DFT results

Task: estimate the HSE result for an ultrathin sheet of ordered ScOCl₀.₅Br₀.₅.
Answer: length of lattice vector a 3.509 Å, b 3.950 Å and separation of the outermost nuclei along the surface normal 5.648 Å